α-cristobalite SiO2(101) with 4.9 NH2 per nm², reaction N-H* + AlMe3 → N-AlMe2* + CH4 (first ligand exchange), 1.63 nm² cell; transition-state theory on HSE06-D3(BJ)//r²SCAN+rVV10 with a CCSD(T) cluster correction (remark: r2SCAN+rVV10 missed its lab check on barriers; the surface is metastable, as it has a lower form); decadic logarithm of the unimolecular rate constant (s⁻¹) for reaction of the adsorbed complex at 100 °C: -6.1; decadic logarithm of the unimolecular rate constant (s⁻¹) for reaction of the adsorbed complex at 200 °C: -2.3; decadic logarithm of the unimolecular rate constant (s⁻¹) for reaction of the adsorbed complex at 300 °C: 0.1; decadic logarithm of the unimolecular rate constant (s⁻¹) for reaction of the adsorbed complex at 400 °C: 1.9
Si(001)-(2×1) with SB steps lacking rebonded edge atoms and H passivation away from the reaction site, reaction Br* + H* → HBr(g) (recombinative desorption) at two neighbouring atoms of a step's edge (Ge-Br and Ge-H), 4.73 nm² cell; transition-state theory on HSE06-D3(BJ)//r²SCAN+rVV10 with a CCSD(T) cluster correction (remark: r2SCAN+rVV10 missed its lab check on barriers; a spin crossing wasn't calculated; a state with two lone dangling bonds may have a lower, spin-polarized form; the products lie above the transition state; the saddle may be that of another motion); log10 of k in 1/s for the activated step at a temperature of 400 °C: -6.3; log10 of k in 1/s for the activated step at a temperature of 600 °C: -1.8; log10 of k in 1/s for the activated step at a temperature of 800 °C: 1.0; log10 of k in 1/s for the activated step at a temperature of 1000 °C: 3.0
Si(001)-(2×1) with SB steps having rebonded edges and H passivation away from the reaction site, reaction AsH3(g) → AsH2* + H* (dissociative adsorption) at the two atoms of the upper terrace's last dimer (bare Si and bare Si), 4.73 nm² cell; transition-state theory on HSE06-D3(BJ)//r²SCAN+rVV10 with a CCSD(T) cluster correction (remark: r2SCAN+rVV10 missed its lab check on barriers); log k (base 10, s⁻¹) referenced to the adsorbed state, T = 800 °C: 10.2; log k (base 10, s⁻¹) referenced to the adsorbed state, T = 1000 °C: 10.6